Computed values

Formula	Case	Method	Remark	Result
amorphous In-Zn oxide (In:Zn = 1:2)	H atom (of a hydroxyl; nearest O at 1.003 and 1.65 Å; its O has Zn at 2.02 Å (which has 4 O), In at 2.15 Å (6 O), In at 2.26 Å (6 O)) at interstitial H (charge +1; as a hydroxyl; nearest metals Zn at 2.2 Å, Zn at 2.5 Å, In at 2.6 Å, In at 2.6 Å and In at 2.8 Å)	LAK on r²SCAN geometries	such values missed their lab check, which had only other elements; a learned potential made the glass	quadrupole coupling C_Q of ²H 0.182 MHz; field-gradient asymmetry η 0.07
a-In–Ga–Zn–O with cation ratio In:Ga:Zn = 1:2:1	O atom (bonded to 2 Ga and 2 Zn; 4.00 Å from the defect) at an O vacancy (charge +2; the missing O was bonded to 1 In, 1 Ga and 1 Zn; nearest metals Zn at 2.5 Å, In at 2.8 Å, Ga at 2.9 Å, Ga at 3.2 Å and Zn at 3.3 Å)	r2SCAN	not checked against measurements; a learned potential made the glass; without the cell's charged background, about 0.2 eV higher per unit of positive charge; with the core hole its sign may differ	initial-state O 1s binding-energy shift (relative to its element's mean in the defect-free film) 0.22 eV; initial-state O 1s binding-energy shift (relative to the same atom without the defect) -0.06 eV